Compound	Space group	Theory	Result	experiment
Ni5Nb	P-62m, hexagonal	PET-OMat-S (machine-learned potential)	modulus of rigidity (Hill average) 66.25 GPa; polycrystalline Young's modulus (Hill) 179.5 GPa; elastic constant C11 294.8 GPa; elastic constant C12 187.7 GPa; elastic constant C13 134.8 GPa; elastic constant C33 347.7 GPa	-
SnLa3Mg2	Cmmm, orthorhombic	PET-OMat-S (machine-learned potential)	modulus of rigidity (Hill average) 16.86 GPa; polycrystalline Young's modulus (Hill) 44.21 GPa; ν (Hill average) 0.311; longitudinal wave velocity of the polycrystalline aggregate 3.429 km s⁻¹; S-wave velocity of the polycrystalline material 1.796 km s⁻¹; θD from elastic constants 190.5 K	-
Cu9AuAl2	P-3m1, trigonal	EAM (force field)	modulus of rigidity (Hill average) 18.15 GPa; polycrystalline Young's modulus (Hill) 51.15 GPa; highest Gamma-point phonon wavenumber of the calculated cell 285.7 1/cm; enthalpy of mixing ΔH_mix from the Pm-3m end members AuCu3 and AlCu3 -1.234 meV per atom; ν (Hill average) 0.409; longitudinal wave velocity of the polycrystalline aggregate 3.703 km s⁻¹	-
PdAgNi2Ti8	I4/mmm, tetragonal	MACE-MPA-0 (machine-learned potential)	modulus of rigidity (Hill average) 49.78 GPa; polycrystalline Young's modulus (Hill) 133.5 GPa; highest Gamma-point phonon wavenumber of the calculated cell 299.4 1/cm; enthalpy of mixing ΔH_mix from the P4/mmm end members Ti4NiPd and Ti4NiAg 6.482 meV per atom; ν (Hill average) 0.341; longitudinal wave velocity of the polycrystalline aggregate 5.711 km s⁻¹	-
Sc3SbBi2	P-3m1	MACE-MPA-0 (machine-learned potential)	modulus of rigidity (Hill average) 35.21 GPa; polycrystalline Young's modulus (Hill) 88.78 GPa; elastic constant C11 106.7 GPa; elastic constant C12 34.81 GPa; elastic constant C13 44.71 GPa; elastic constant C33 94.76 GPa	-
TiSiO4	Pnc2, orthorhombic	SevenNet-0+D3(BJ) (machine-learned potential)	modulus of rigidity (Hill average) 108.0 GPa; polycrystalline Young's modulus (Hill) 284.4 GPa; ν (Hill average) 0.317; longitudinal wave velocity of the polycrystalline aggregate 9.656 km s⁻¹; S-wave velocity of the polycrystalline material 4.998 km s⁻¹; θD from elastic constants 801.9 K	-
Ru2HfAs2	I4/mmm, tetragonal	PET-MAD-S 1.6 (machine-learned potential)	modulus of rigidity (Hill average) 38.15 GPa; polycrystalline Young's modulus (Hill) 107.0 GPa; elastic constant C11 271.7 GPa; elastic constant C12 149.2 GPa; elastic constant C13 124.7 GPa; elastic constant C33 292.0 GPa	-
ZrS2	C2/m, monoclinic	DFT-PBEsol	modulus of rigidity (Hill average) 30.98 GPa; polycrystalline Young's modulus (Hill) 76.52 GPa; ν (Hill average) 0.235; longitudinal wave velocity of the polycrystalline aggregate 4.798 km s⁻¹; S-wave velocity of the polycrystalline material 2.824 km s⁻¹	-
AuTa5	C2/m, monoclinic	PET-OMat-S (machine-learned potential)	modulus of rigidity (Hill average) 64.85 GPa; polycrystalline Young's modulus (Hill) 175.1 GPa; ν (Hill average) 0.350; longitudinal wave velocity of the polycrystalline aggregate 4.090 km s⁻¹; S-wave velocity of the polycrystalline material 1.963 km s⁻¹; θD from elastic constants 250.2 K	-
Ba2Sb2O5	P21/c, monoclinic	DFT-PBEsol	modulus of rigidity (Hill average) 28.10 GPa; polycrystalline Young's modulus (Hill) 72.90 GPa; ν (Hill average) 0.297; longitudinal wave velocity of the polycrystalline aggregate 3.914 km s⁻¹; S-wave velocity of the polycrystalline material 2.103 km s⁻¹	-
Y2ScN2	Cm	PET-OMat-S (machine-learned potential)	modulus of rigidity (Hill average) 50.57 GPa; polycrystalline Young's modulus (Hill) 129.5 GPa; highest Gamma-point phonon wavenumber of the calculated cell 510.0 1/cm; enthalpy of mixing ΔH_mix from the P-3m1 end members Sc3N2 and Y3N2 50.55 meV per atom; ν (Hill average) 0.281; longitudinal wave velocity of the polycrystalline aggregate 5.827 km s⁻¹	-
Al2Pt2AgLa	Cccm, orthorhombic	PET-OMat-S (machine-learned potential)	modulus of rigidity (Hill average) 54.25 GPa; polycrystalline Young's modulus (Hill) 141.2 GPa; highest Gamma-point phonon wavenumber of the calculated cell 359.2 1/cm; ν (Hill average) 0.301; longitudinal wave velocity of the polycrystalline aggregate 4.360 km s⁻¹; S-wave velocity of the polycrystalline material 2.325 km s⁻¹	-
InNaRb2I4	P2/m, monoclinic	DFT-PBEsol	modulus of rigidity (Hill average) 6.10 GPa; polycrystalline Young's modulus (Hill) 15.97 GPa; ν (Hill average) 0.310; longitudinal wave velocity of the polycrystalline aggregate 2.351 km s⁻¹; S-wave velocity of the polycrystalline material 1.234 km s⁻¹	-
cotunnite (PbCl2)	Pnma	PET-OMAD-S (machine-learned potential)	modulus of rigidity (Hill average) 9.40 GPa; polycrystalline Young's modulus (Hill) 25.08 GPa; ν (Hill average) 0.335; longitudinal wave velocity of the polycrystalline aggregate 2.509 km s⁻¹; S-wave velocity of the polycrystalline material 1.251 km s⁻¹; θD from elastic constants 141.7 K	shear modulus 10.24 GPa (orthorhombic, single crystal, 298 K, isotropic Hill average from single-crystal elastic constants, Brillouin scattering), Poisson's ratio 0.342 (orthorhombic, single crystal, 298 K, isotropic Hill average from single-crystal elastic constants, Brillouin scattering), longitudinal speed of sound 2.698 km/s (orthorhombic, 298 K, isotropic Hill average from single-crystal constants, Brillouin scattering elastic constants), transverse speed of sound 1.323 km/s (orthorhombic, 298 K, isotropic Hill average from single-crystal constants, Brillouin scattering elastic constants), Debye temperature 148.7 K (orthorhombic, 298 K, from elastic constants, from Hill average velocities, Brillouin scattering elastic constants)
Sc4GaN5	Imm2, orthorhombic	PET-OMat-S+D3(BJ) (machine-learned potential)	modulus of rigidity (Hill average) 47.71 GPa; polycrystalline Young's modulus (Hill) 129.3 GPa; ν (Hill average) 0.355; longitudinal wave velocity of the polycrystalline aggregate 7.408 km s⁻¹; S-wave velocity of the polycrystalline material 3.514 km s⁻¹; θD from elastic constants 491.5 K	-
In4ZrY	F-43m, cubic	PET-MAD-S 1.6 (machine-learned potential)	modulus of rigidity (Hill average) 34.61 GPa; polycrystalline Young's modulus (Hill) 89.27 GPa; elastic constant C11 122.0 GPa; elastic constant C12 45.19 GPa; elastic constant C44 32.29 GPa; ν (Hill average) 0.290	-
HgTi2Br4	C2/m, monoclinic	BEEF-vdW	modulus of rigidity (Hill average) 6.75 GPa; polycrystalline Young's modulus (Hill) 16.84 GPa; ν (Hill average) 0.248; longitudinal wave velocity of the polycrystalline aggregate 2.110 km s⁻¹; S-wave velocity of the polycrystalline material 1.222 km s⁻¹; θD from elastic constants 126.7 K	-
BiIrS	P213, cubic	DFT-PBEsol	modulus of rigidity (Hill average) 78.80 GPa; polycrystalline Young's modulus (Hill) 200.4 GPa; elastic constant C11 278.4 GPa; elastic constant C12 80.41 GPa; elastic constant C44 67.61 GPa	-
LaRb3Br6	R-3, rhombohedral	SevenNet-0 (machine-learned potential)	modulus of rigidity (Hill average) 2.55 GPa; polycrystalline Young's modulus (Hill) 6.96 GPa; elastic constant C11 12.00 GPa; elastic constant C12 7.43 GPa; elastic constant C13 6.73 GPa; elastic constant C33 10.58 GPa	-
InCu2Mg4	R-3m, rhombohedral	PET-MAD-S 1.6 (machine-learned potential)	modulus of rigidity (Hill average) 10.96 GPa; polycrystalline Young's modulus (Hill) 30.67 GPa; elastic constant C11 79.94 GPa; elastic constant C12 70.55 GPa; elastic constant C13 21.04 GPa; elastic constant C33 82.73 GPa	-
Au4Se4Br3Cl	P1	rVV10	modulus of rigidity (Hill average) 9.51 GPa; polycrystalline Young's modulus (Hill) 25.18 GPa; highest Gamma-point phonon wavenumber of the calculated cell 289.5 1/cm; enthalpy of mixing ΔH_mix from the P-1 end members AuSeCl and AuSeBr 0.551 meV per atom; ν (Hill average) 0.323; longitudinal wave velocity of the polycrystalline aggregate 2.314 km s⁻¹	-
Ca2As3PN8	P1, triclinic	DFT-PBEsol	modulus of rigidity (Hill average) 39.97 GPa; polycrystalline Young's modulus (Hill) 101.3 GPa; highest Gamma-point phonon wavenumber of the calculated cell 1014 1/cm; enthalpy of mixing ΔH_mix from the Cc end members CaP2N4 and CaAs2N4 12.01 meV per atom; ν (Hill average) 0.267; longitudinal wave velocity of the polycrystalline aggregate 5.591 km s⁻¹	-
RhV2Si2	P4/mbm, tetragonal	PET-OMat-S (machine-learned potential)	modulus of rigidity (Hill average) 94.68 GPa; polycrystalline Young's modulus (Hill) 240.2 GPa; elastic constant C11 343.9 GPa; elastic constant C12 127.3 GPa; elastic constant C13 135.5 GPa; elastic constant C33 171.7 GPa	-
InCsS2	R-3m, rhombohedral	PET-OMAD-S (machine-learned potential)	modulus of rigidity (Hill average) 20.85 GPa; polycrystalline Young's modulus (Hill) 54.38 GPa; elastic constant C11 71.20 GPa; elastic constant C12 35.71 GPa; elastic constant C13 28.24 GPa; elastic constant C33 90.94 GPa	-